Computed values

Within HISS, V3Nb7 (space group C2/m) is found to have a D(E) averaged from about 0.2 eV below to about 0.2 eV above E_F of 1.072 states/eV per atom. Within WC, Zr2AuGa3 (space group R-3m) (+2.4% isotropic strain within the (11-20) plane) is found to have a D(E) averaged from about 0.2 eV below to about 0.2 eV above E_F of 0.553 states/eV per atom. Within GGA-PBEsol, Ba2Rh2Zn (space group R-3m) (+1.6% isotropic strain within the (10-10) plane) (remark: doubtful) is found to have a D(E) averaged from about 0.2 eV below to about 0.2 eV above E_F of 1.072 states/eV per atom. Within GFN1-xTB (tight binding), 2H-niobium disulfide (space group P6_3/mmc) (remark: doubtful: it relaxed to a cell whose proportions differ from the given one's by over 8%) is found to have a D(E) averaged from about 0.2 eV below to about 0.2 eV above E_F of 1.392 states/eV per atom. Within PBEsol+SOC, full-Heusler ZrCo2Ga (space group Fm-3m) is found to have a D(E) averaged from about 0.2 eV below to about 0.2 eV above E_F of 0.494 states/eV per atom, a largest atomic spin magnetic moment of 0.555 Bohr magnetons and a largest orbital moment magnitude on any atom of 0.017 Bohr magnetons. Zr4TaC5 (space group I4/m) was studied in BEEF-vdW, where its D(E) averaged from about 0.2 eV below to about 0.2 eV above E_F equals 0.203 states/eV per atom. Ca2YO3 (space group P-3m1) was studied in GGA-PBEsol, where its D(E) averaged from about 0.2 eV below to about 0.2 eV above E_F equals 0.170 states/eV per atom, its Voigt–Reuss–Hill shear modulus equals 88.43 GPa, its Young's modulus (Voigt–Reuss–Hill average) equals 216.6 GPa, its c11 equals 245.3 GPa, its c12 equals 68.42 GPa and its c13 equals 78.85 GPa. Within SCAN, Pd2Sn (space group P6_3/mmc) is found to have a D(E) averaged from about 0.2 eV below to about 0.2 eV above E_F of 0.401 states/eV per atom. Within r²SCAN+D3(BJ), WTa2S4Se2 (space group P-6m2) (-1.5% isotropic strain within the (0001) plane) is found to have a D(E) averaged from about 0.2 eV below to about 0.2 eV above E_F of 0.543 states/eV per atom, a total energy per atom referenced to zero strain of 7.790 meV atom⁻¹ and an average in-plane stress (tensile positive) of -4.032 GPa. TlRhSe2 (space group R-3m) was studied in TASK, where its D(E) averaged from about 0.2 eV below to about 0.2 eV above E_F equals 0.213 states/eV per atom and its average Fermi velocity equals 3.168 10⁵ m/s. Within r2SCAN meta-GGA, A15 Mo3Al (space group Pm-3n) (+2% uniaxial strain along [111], other dimensions held) is found to have a D(E) averaged from about 0.2 eV below to about 0.2 eV above E_F of 0.462 states/eV per atom, a total energy per atom referenced to zero strain of 6.691 meV atom⁻¹ and a uniaxial tensile stress (negative in compression) of 7.230 GPa. Ta3WCN2 (space group Imm2) was studied in BEEF-vdW, where its D(E) averaged from about 0.2 eV below to about 0.2 eV above E_F equals 0.316 states/eV per atom. Within r2SCAN meta-GGA, CoPt3Ni4 (space group Imm2) (+2% isotropic strain within the (100) plane) is found to have a D(E) averaged from about 0.2 eV below to about 0.2 eV above E_F of 0.911 states/eV per atom, a spin polarisation near the Fermi level of -71.16 %, a largest atomic spin magnetic moment of 2.207 Bohr magnetons, a total energy per atom referenced to zero strain of 8.440 meV atom⁻¹ and an average in-plane stress (tensile positive) of 5.107 GPa. Within r2SCAN meta-GGA, HfSn2 (space group Cmcm) (shear strain of +3% between the [001] and [010] directions) is found to have a D(E) averaged from about 0.2 eV below to about 0.2 eV above E_F of 0.339 states/eV per atom, a total energy per atom referenced to zero strain of 3.336 meV atom⁻¹ and a shearing stress (τ) of 1.514 GPa. Within GGA-PBEsol, Hf2Co3Ga (space group R-3m) is found to have a D(E) averaged from about 0.2 eV below to about 0.2 eV above E_F of 0.858 states/eV per atom. WIr4 (space group I4/m) was studied in vdW-DF-C09, where its D(E) averaged from about 0.2 eV below to about 0.2 eV above E_F equals 0.851 states/eV per atom. TaW2S6 (space group Cm) was studied in vdW-DF (remark: doubtful: the average over energy may be far from the value at the Fermi level itself, and can even change the other way), where its D(E) averaged from about 0.2 eV below to about 0.2 eV above E_F equals 0.301 states/eV per atom. MnFe2Pt2Pd5 (space group P4/mmm) (same cell size and shape as MnFe2Pt2Ni5) was studied in GGA-PBEsol, where its D(E) averaged from about 0.2 eV below to about 0.2 eV above E_F equals 0.920 states/eV per atom, its spin polarisation near the Fermi level equals 0.26 % and its largest atomic spin magnetic moment equals 2.639 Bohr magnetons. Within r2SCAN meta-GGA, Al2GeO2 (space group I4/mmm) is found to have a D(E) averaged from about 0.2 eV below to about 0.2 eV above E_F of 0.246 states/eV per atom. Within GGA-PBEsol, TaCu (space group Pm-3m) is found to have a D(E) averaged from about 0.2 eV below to about 0.2 eV above E_F of 0.484 states/eV per atom. Within revTPSS, NiZn2In (space group P6_3/mmc) is found to have a D(E) averaged from about 0.2 eV below to about 0.2 eV above E_F of 0.293 states/eV per atom. KCu4S3 (space group P4/mmm) ((001)-plane biaxial strain: +2%, cell clamped out of plane) was studied in GGA-PBEsol, where its D(E) averaged from about 0.2 eV below to about 0.2 eV above E_F equals 0.502 states/eV per atom, its total energy per atom referenced to zero strain equals 4.843 meV atom⁻¹ and its average in-plane stress (tensile positive) equals 2.137 GPa. Within DFT-LDA, copper(II) selenide (space group C2/m) (remark: doubtful: it relaxed to a cell whose proportions differ from the given one's by over 8%) is found to have a D(E) averaged from about 0.2 eV below to about 0.2 eV above E_F of 0.460 states/eV per atom and an average Fermi velocity of 7.749 10⁵ m/s. Fe7Pb (space group I4/mmm) was studied in r2SCAN meta-GGA, where its D(E) averaged from about 0.2 eV below to about 0.2 eV above E_F equals 0.564 states/eV per atom, its spin polarisation near the Fermi level equals -41.15 %, its Voigt–Reuss–Hill shear modulus equals 43.56 GPa, its Young's modulus (Voigt–Reuss–Hill average) equals 118.2 GPa, its c11 equals 208.6 GPa and its c12 equals 79.52 GPa.